Simulation summary

PBE+D3(BJ) gives substitutional Zn on the Al site (10-fold site) in α-La3Al11 (doped with 4.55% zinc) a density of states N(E) averaged over approximately EF ± 0.4 eV of 0.312 states/eV per atom. DFT-PBE predicts that the monoclinic aluminum orthoniobate (100) surface (space group C2/m, #12) (t_film = 17.5 Å) has an average nearest-neighbor distance of 1.871 Å, a geometric slab thickness excluding atomic radii of 16.10 Å and a minimum distance between any two atoms of 1.785 Å. PET-OMat-S (machine-learned potential) gives C1 N1 Zr2 (space group P4/mmm, #123) a mixing energy relative to ZrN and ZrC in the Fm-3m structure of -50.50 meV per atom. PBE+D3(BJ) predicts that S3 Sb4 Te3 (space group Cm, #8) has a conduction-band effective mass of 0.29 m_0.